Computed values

We ran r2SCAN on r2SCAN+rVV10 geometries on the adsorbed product of the step Me* → CH2* + H* (earlier: Me is adsorbed alone) on uncovered (110) face of molybdenum (coverage 0.89 per nm²) (remark: the product may have lower forms) and found that its adsorbate-modified work function is 4.45 eV.